Calculated properties

1. SiH3(NiPr2) adsorbed on the clean α-Al2O3(0001) surface, 0.73 intact molecules per nm²: r2SCAN+rVV10 (remark: at best metastable, as a reacted form is lower in r2SCAN+rVV10) shortest bond from adsorbate N to surface Al 2.04 Å, largest change in Si-N bond length on adsorption 0.102 Å, largest change in C-N bond length on adsorption 0.074 Å, largest change in Si-H bond length on adsorption -0.015 Å
2. NH3/NiAl(110) adsorption system with a bare substrate, 1.08 intact molecules per nm²: r2SCAN+rVV10 shortest bond from adsorbate N to surface Al 2.07 Å, largest change in N-H bond length on adsorption 0.005 Å